Si$_3$Ge (space group P-4m2) in which V replaces 6.25% of the Ge atoms (7.5×10²⁰ cm⁻³), non-SOC calculation, ordered alloy host at its undoped r2SCAN lattice constants, periodic neutral impurity array by r2SCAN meta-GGA (remark: not checked against measurements; a negative gap means that bands overlap) => theoretical gap between the doped cell's filled and empty bands (at the sampled k-points) -0.019 eV
InAlP2 (P-4m2) with C on 3.12% of the In sites (3.4×10²⁰ cm⁻³), ordered alloy, periodic array of neutral dopants, at the undoped r2SCAN lattice, site symmetry m, no spin-orbit coupling by TASK on r2SCAN geometries (remark: not checked against measurements; another form is close in energy, and other methods may prefer it; other states lie between the host-like edges) => theoretical gap between the doped cell's filled and empty bands (at the sampled k-points) 1.065 eV
bulk Si (Fd-3m) containing Se_Si defects at a site fraction of 1.56% (7.7×10²⁰ cm⁻³), non-SOC calculation, ordered array of neutral impurities, host at its undoped r2SCAN lattice constants by HSE06 on r2SCAN geometries (remark: not checked against measurements; its carriers are neither clearly free nor bound) => theoretical gap between the doped cell's filled and empty bands (at the sampled k-points) 0.024 eV
InGaZnO$_4$ (R3m) containing 3.1×10²¹ cm⁻³ of Ge_Zn defects (25% of Zn sites), periodically doped crystal, Ga and Zn segregated by layer, neutral dopants in a C$_s$ configuration, cell held at the pristine r2SCAN size and shape, no spin-orbit interaction by TASK on r2SCAN geometries (remark: not checked against measurements; the host is distorted throughout the cell) => theoretical gap between the doped cell's filled and empty bands (at the sampled k-points) 1.649 eV
lead-doped 4H-SiC (P6_3mc) containing 3.0×10²¹ cm⁻³ of substitutional Pb_C (6.25% of that sublattice), periodic supercell, dopant charge state q = 0, h site next to 4 Si, undoped r2SCAN cell parameters, site point group 3m, SOC not included by HSE06 on r2SCAN geometries (remark: not checked against measurements; the structure may be peculiar to so small a cell; another form is close in energy, and other methods may prefer it; a negative gap means that bands overlap; the doped cell is a semimetal) => theoretical gap between the doped cell's filled and empty bands (at the sampled k-points) -0.803 eV
Si3Ge (P-4m2) with N on 1.04% of the Si sites (3.8×10²⁰ cm⁻³), ordered alloy, periodic array of neutral dopants, site beside 4 Si, at the undoped r2SCAN lattice, site symmetry m, no spin-orbit coupling by LAK on r2SCAN geometries (remark: not checked against measurements; another form is close in energy, and other methods may prefer it; other states lie between the host-like edges) => theoretical gap between the doped cell's filled and empty bands (at the sampled k-points) 0.702 eV
Mo-doped α-Ga$_2$O$_3$ (R-3c) with 6.25% of the Ga sites substituted (2.6×10²¹ cm⁻³), non-SOC calculation, ordered array of neutral impurities, host at its undoped r2SCAN lattice constants by r2SCAN meta-GGA (remark: not checked against measurements; other states lie between the host-like edges) => theoretical gap between the doped cell's filled and empty bands (at the sampled k-points) 0.827 eV
AlP (space group F-43m) doped with C to 1.5×10²¹ cm⁻³ (6.25% substitution of Al), non-SOC calculation, ordered array of neutral impurities, host at its undoped r2SCAN lattice constants by LAK on r2SCAN geometries (remark: not checked against measurements; other states lie between the host-like edges) => theoretical gap between the doped cell's filled and empty bands (at the sampled k-points) 0.044 eV
4H-SiC (P63mc) with Cd on 6.25% of the C sites (3.0×10²¹ cm⁻³), periodic array of neutral dopants, site beside 4 Si (hexagonal), at the undoped r2SCAN lattice, site symmetry 3m, no spin-orbit coupling by HSE06 on r2SCAN geometries (remark: not checked against measurements; the structure may be peculiar to so small a cell; another form is close in energy, and other methods may prefer it) => theoretical gap between the doped cell's filled and empty bands (at the sampled k-points) 0.381 eV
MgZnO$_2$ (Pmc2₁) with 12.5% Mo substitution for Mg (2.6×10²¹ cm⁻³), ordered alloy, periodic array of neutral dopants, at the undoped r2SCAN lattice, site symmetry 1, no spin-orbit coupling by LAK on r2SCAN geometries (remark: not checked against measurements; the host is distorted throughout the cell; another form is close in energy, and other methods may prefer it) => theoretical gap between the doped cell's filled and empty bands (at the sampled k-points) 1.118 eV
β-Ga$_2$O$_3$ (C2/m) with substitutional Pb_Ga at a concentration of 1.6×10²¹ cm⁻³ (4.17% of Ga sites), ordered neutral dopants, site CN = 6 (O neighbors), undoped-host lattice (r2SCAN), site sym. m, w/o SOC by HSE06 on r2SCAN geometries (remark: not checked against measurements; another form is close in energy, and other methods may prefer it) => theoretical gap between the doped cell's filled and empty bands (at the sampled k-points) 0.716 eV
c-SrTiO$_3$:Ce (Pm-3m) with Ce_Ti on 12.5% of Ti sites, 2.1×10²¹ cm⁻³, non-SOC calculation, ordered array of neutral impurities, host at its undoped r2SCAN lattice constants by LAK on r2SCAN geometries (remark: not checked against measurements; forms that distort the whole host were lower; other states lie between the host-like edges) => theoretical gap between the doped cell's filled and empty bands (at the sampled k-points) 2.550 eV